DFT results

C1 O2 W2(10-10) surface (P-6m2) was studied in DFT (r2SCAN), where its surface formation energy equals 2.96 J m⁻².